Calculated properties

Compound	Space group	Case	Method	Remark	Result
MgCdTeS	R3m	-	AMSET without the carriers' screening of phonons (r²SCAN's bands fitted to HSE06's, with spin-orbit coupling)	-	polar optical phonon (POP) fraction of intrinsic hole scattering at 600 K 93 %; best-to-worst-axis S²σ ratio at 600 K from AMSET, at the hole concentration that maximises the best-axis S²σ 316.1; AMSET best-axis power factor S²σ at optimal hole doping at 600 K 8.8 μW/(cm K²); AMSET electrical conductivity at 600 K for a hole concentration of 10¹⁹ cm⁻³ 32 S/cm; hole mobility at p = 10¹⁹ cm⁻³ and 600 K (AMSET) 20 cm2/V·s
Bi3In3Tb10	P-62m	-	r²SCAN, from the optical spectrum	-	ωp,intra 1.54 eV
Dy2Se2S	Pnma	(100) surface	r²SCAN+rVV10	-	surface formation energy 0.56 J/m²
MoW6	R-3	(14-50) surface	r2SCAN	-	workfunction 4.78 eV
CuIn2AsTe2	Imm2	-	r²SCAN+rVV10	-	modulus of elasticity in shear 22 GPa; E 57 GPa
Pd2PtCu	Cmmm	(010) surface	r2SCAN	-	surface formation energy 1.91 J/m²
Ti2In6O13	R-3	-	r2SCAN	-	net magnetic moment μ 0.00 μ_B/atom
chalcopyrite SnBeP2	-	-	PBEsol, with HSE06's band energies	-	ρ_acoustic/ρ_total for holes, to the nearest 5% 10 %; momentum relaxation time τm for holes 99 fs; hole mobility parallel to the c axis of a uniaxial crystal 370 cm2/V·s; hole mobility along the highest-mobility axis (full matrix elements) 440 cm2/V·s; p-type Seebeck coefficient magnitude predicted by that model for 10¹⁸ carriers/cm³ 380 μV K⁻¹; m*_DOS,h (HSE06 bands) 0.46 m_e
barium metaniobate	Pmma	-	HSE06, of the electrons alone, at long wavelengths	-	linear birefringence 0.258; optical index n 2.193
GeMoO4	Cmmm	-	HSE06	-	theoretical smallest valence-to-conduction band separation at the same k-point 1.57 eV; theoretical band gap with SOC 1.44 eV; crystal density 6.35 g/cm³
Fe7Ni	Im-3m	-	r2SCAN	-	spectral bandwidth of optical hyperbolicity 0.00 eV; CIELAB chroma C*ab 4; L* colour parameter 79; a* 0.00; b* color value (+ yellow, − blue) 4; lowest of the three principal plasma energies 5.92 eV
HfZrO4	P-1	-	harmonic phonons in HSE06 (as a correction to r²SCAN's)	-	average phonon frequency (HSE06) 375 cm-1; E_ZPE from HSE06 phonons 69.7 meV per atom; HSE06 frequency of the lowest cell-doubling zone-boundary mode (imaginary modes shown as negative) 84 cm-1; phonon ω_max (HSE06) 808 cm-1; HSE06 rms displacement of Zr along one axis at 0 K 0.0307 Å; ⟨F⟩_Zr (HSE06) 373 N/m
V2AlB6	P6/mmm	-	PBEsol	-	modulus of elasticity in shear 208 GPa; E 496 GPa
Co7Fe3	C2/m	-	r²SCAN+rVV10	-	bulk modulus 208 GPa
antiperovskite PtMn3N	Pm-3m	-	r2SCAN	-	net magnetization μ₀M with unconstrained spin directions 0.00 T; stabilization energy of the lowest collinear or noncollinear state relative to the ferromagnet 151 meV per magnetic atom
SiSeS	P21/c	-	HSE06+D3	-	V/N 23.9 Å3/atom
Tb3As2S	Immm	(010) surface	r²SCAN+rVV10	-	workfunction 3.00 eV
PdAu7	Fm-3m	-	linear response in r²SCAN	-	λ 0.16
Ag3SbTe3	R-3	temperature: 300, carriers: holes, doping: 19	r2SCAN	-	hole mobility μh at room temperature along the second-highest-mobility axis (AMSET) 70 cm2/V·s; polar optical phonon (POP) fraction of intrinsic hole scattering at room temperature 95 %; Fröhlich scattering rate for holes in the pristine material at room temperature 55.3 per ps; hole mobility at p = 10¹⁹ cm⁻³ and 300 K (AMSET) 129 cm2/V·s; AMSET electrical conductivity at room temperature for a hole concentration of 10¹⁹ cm⁻³ 207 S/cm; deformation potential constant for holes 2.8 eV
InBaGeF	P4/nmm	-	HSE06	-	theoretical bandgap energy 0.00 eV
CdMg2Te3	Cc	-	r²SCAN+rVV10	-	phonon thermal conductivity κph in the direction where it is highest, from the Boltzmann equation with r2SCAN at room temperature 4.81 W m-1 K-1
Ag2HgSnTe2Se2	C2	(110) surface	r²SCAN+rVV10	perhaps lowered by a distortion	surface formation energy 0.32 J/m²
Al2Te2Se	Cc	-	r²SCAN+rVV10	-	theoretical bandgap energy 2.40 eV
RhCa3C4	C2/m	-	r2SCAN	-	⟨ε2^inter⟩ (λ = 800–2500 nm) 7.5; average 700–1350 nm optical absorption per particle volume for a small spherical nanoparticle in water 10.03 μm² per μm³; average 400–700 nm optical absorption per particle volume for a small spherical nanoparticle in water 14.7 μm² per μm³